DFT results

Within optB88-vdW//rev-vdW-DF2, NH2 adsorbed on Mo(110) (remark: the same calculation in rev-vdW-DF2 missed its lab check) is found to have an energy of formation from NH$_3$(g) and H$_2$(g) of -1.27 eV.

Within rev-vdW-DF2, CH$_3$CCH$_2$ on the Ni/Si-terminated (111) surface of NiSi (remark: this method missed its lab check) is found to have an energy of formation from CH$_4$(g) and H$_2$(g) of 1.35 eV.

adsorbed Ru(CH$_2$CHCH$_2$)(CH$_2$CHCH) on Ru(0001) was studied in optB88-vdW//rev-vdW-DF2 (remark: the same calculation in rev-vdW-DF2 missed its lab check), where its formation energy relative to Ru(s), CH$_4$(g) and H$_2$(g) equals 4.92 eV.

CF3C(O)2CHC(CF3)O adsorbed on Rh(211) was studied in r2SCAN+rVV10//rev-vdW-DF2 (remark: the same calculation in rev-vdW-DF2 missed its lab check; the slab's lower magnetic state isn't used), where its formation energy relative to H$_2$O(g), CH$_4$(g), HF(g) and H$_2$(g) equals 9.02 eV.

Within HSE06 (relaxed in HSE06), F interstitial in an amorphous In-Ga mixed oxide (In:Ga = 1:2 by moles of metal) (at a site where it rests at charge -1 as a fluoride ion, with F bonded to Ga at 1.95 Å, In at 2.13 Å, Fermi level at the conduction band minimum, against ½F2) (remark: a learned potential made the glass; not checked against measurements; one site in one model) is found to have a formation energy in charge state -1 of -2.93 eV.

CH2CHCHCCHCH adsorbed on Cu(111) was studied in RPBE//rev-vdW-DF2 (remark: the same calculation in rev-vdW-DF2 missed its lab check), where its energy of formation from CH$_4$(g) and H$_2$(g) equals 9.78 eV.

Within r²SCAN, substitutional N at the O site in low-density amorphous InGaZnO$_4$ (ρ = 5.53 g/cm³) (at an O site originally bonded to Zn at 1.82 Å, Ga at 1.90 Å, In at 2.21 Å, In at 2.49 Å, Fermi level at the conduction band minimum, against ½N2 and ½O2) (remark: a learned potential made the glass; not checked against measurements, and a related check on crystals missed; a single hole may be bound too weakly; one site in one model) is found to have a formation energy in charge state 0 of 4.61 eV.

Within RPBE//rev-vdW-DF2, Mo(CH3C(CH2)(CH3)N) adsorbed on Si-terminated tetragonal MoSi2(112) (remark: the same calculation in rev-vdW-DF2 missed its lab check) is found to have a formation energy referenced to solid Mo and gas-phase CH$_4$, NH$_3$ and H$_2$ of 3.83 eV.

Within rev-vdW-DF2, adsorbed WO(C$_2$H$_4$)Cl$_3$ on W(110) (remark: this method missed its lab check; a bond is so stretched that an adsorbate may be little more than its pieces; some starts fell apart, so it may be short-lived) is found to have a ΔE$_f$ (vs. W(s), CH$_4$(g), HCl(g), H$_2$O(g), H$_2$(g)) of -3.86 eV.

Within RPBE//rev-vdW-DF2, CH3NCH adsorbed on Si-terminated NbSi2(10-12) (remark: the same calculation in rev-vdW-DF2 missed its lab check) is found to have a ΔE$_f$ (vs. CH$_4$(g), NH$_3$(g), H$_2$(g)) of 2.75 eV.

Within HSE, V_O in a-In-Ga-Zn-O (In:Ga:Zn = 5:1:6) (mean over 3 sites with 1 In + 1 Ga + 2 Zn around the O site, Fermi level at the conduction band minimum, against ½O2) (remark: a learned potential made the glass; not checked against measurements; some of its traps are shallow in r2SCAN, and may ionise in a larger cell) is found to have a formation energy in charge state 0 of 3.47 eV.

N_O in amorphous In-Ga-Zn-O (In:Ga:Zn = 1:1:4) (at an O site originally bonded to Ga at 1.82 Å, Zn at 1.89 Å, Zn at 1.92 Å, Fermi level at the conduction band minimum, against ½N2 and ½O2) was studied in r²SCAN (remark: a learned potential made the glass; not checked against measurements, and a related check on crystals missed; one site in one model; in a larger cell the conduction band may take its electrons), where its formation energy in charge state -1 equals 4.63 eV.

Within r2SCAN+rVV10//rev-vdW-DF2, AlH(CH$_3$)$_2$F on the Al-terminated (110) surface of Al$_3$Ti (remark: the same calculation in rev-vdW-DF2 missed its lab check) is found to have a formation energy referenced to solid Al and gas-phase CH$_4$, HF and H$_2$ of -1.58 eV.

Within optB88-vdW//rev-vdW-DF2, adsorbed Ir(CH$_2$CHCHCH$_2$) on Ir(211) (remark: the same calculation in rev-vdW-DF2 missed its lab check) is found to have a formation energy relative to Ir(s), CH$_4$(g) and H$_2$(g) of 1.99 eV.

adsorbed CH$_3$C(O)CHC(CH$_2$)O on the Si-terminated (011) surface of MnP-type RhSi (axis convention b < a < c) was studied in optB88-vdW//rev-vdW-DF2 (remark: the same calculation in rev-vdW-DF2 missed its lab check), where its ΔE$_f$ (vs. CH$_4$(g), H$_2$O(g), H$_2$(g)) equals 3.48 eV.

Within DD-PBE0, O interstitial in amorphous In-Ga-Zn-O (In:Ga:Zn = 3:2:1) (at a site where it rests at charge 0 as a peroxide ion, with O bonded to In at 2.15 Å, Zn at 2.17 Å, In at 2.55 Å, and O bonded to Ga at 1.88 Å, Zn at 2.19 Å, Fermi level at the conduction band minimum, against ½O2) (remark: a learned potential made the glass; not checked against measurements, and a related check on crystals missed; one site in one model) is found to have a formation energy in charge state 0 of 0.80 eV and a formation energy in charge state -2 of -1.56 eV.

Within optB88-vdW//rev-vdW-DF2, Al(N(CH3)2)(acac) adsorbed on Al-terminated RuAl(100) (acac: acetylacetonate) (remark: the same calculation in rev-vdW-DF2 missed its lab check) is found to have a ΔE$_f$ (vs. Al(s), CH$_4$(g), H$_2$O(g), NH$_3$(g), H$_2$(g)) of 2.02 eV.

Within HISS, V_O near the HfSiO$_4$/Si(001) interface (5.7 Å into the amorphous HfSiO4 from interface 2, the lower (001) face of Si against HfSiO4, at a site bonded to 2 Si, Fermi level at the VBM of Si, against O2 molecules) (remark: one site in one model; not checked against measurements) is found to have a defect formation energy in charge state +1 of 5.94 eV and a defect formation energy in charge state 0 of 5.23 eV.

cyclo[CH(SiI2)CHCHCHCH] adsorbed on Si-terminated ZrSi2(021) (axes c < a < b) was studied in rev-vdW-DF2 (remark: this method missed its lab check; some starts fell apart, so it may be short-lived), where its formation energy relative to HI(g), SiH$_4$(g), CH$_4$(g) and H$_2$(g) equals 2.90 eV.

Within optB88-vdW//rev-vdW-DF2, SiH$_2$CH$_3$ adsorbed on Ni-terminated δ-Ni$_2$Si(100) (axes b < a < c) (remark: the same calculation in rev-vdW-DF2 missed its lab check) is found to have a ΔE$_f$ (vs. CH$_4$(g), SiH$_4$(g), H$_2$(g)) of -1.53 eV.

interstitial O$_2$ in a-InGaZnO with In:Ga:Zn = 5:1:3 (at a site beside a void where it rests at charge 0 as a triplet O2 molecule, with O bonded to Zn at 2.40 Å, In at 2.62 Å, and O bonded to no metal, Fermi level at the conduction band minimum, against O2 gas) was studied in HSE06 (relaxed in HSE06) (remark: a learned potential made the glass; not checked against measurements, and a related check on crystals missed; without dispersion; one site in one model), where its formation energy in charge state 0 equals 1.55 eV, its formation energy in charge state -1 equals 1.03 eV and its formation energy in charge state -2 equals 0.61 eV.

one N atom replacing one O atom in amorphous In-Zn oxide (In:Zn atomic ratio 1:1) (at an O site originally bonded to In at 2.08 Å, In at 2.12 Å, In at 2.15 Å, Fermi level at the conduction band minimum, against ½N2 and ½O2) was studied in HSE (remark: a learned potential made the glass; not checked against measurements, and a related check on crystals missed; a single hole may be bound too weakly; one site in one model; may include the glass's own relaxation), where its formation energy in charge state 0 equals 4.46 eV.

CN on the Al/Co-terminated (110) surface of CoAl was studied in r2SCAN+rVV10//rev-vdW-DF2 (remark: the same calculation in rev-vdW-DF2 missed its lab check; the slab's lower magnetic state isn't used), where its ΔE$_f$ (vs. CH$_4$(g), NH$_3$(g), H$_2$(g)) equals 1.74 eV.

Within HISS, self-trapped holes (a peroxide at charge +2) in amorphous In-Ga-Zn oxide (In:Ga:Zn = 2:3:1) (on atoms within a few Å of an O site at the top of the valence band, originally bonded to Zn at 1.92 Å, Zn at 1.94 Å, In at 2.02 Å, Fermi level at the conduction band minimum, against the perfect film) (remark: a learned potential made the glass; not checked against measurements, and a related check on crystals missed; a single hole may be bound too weakly; one site in one model) is found to have a formation energy in charge state +1 of 2.53 eV.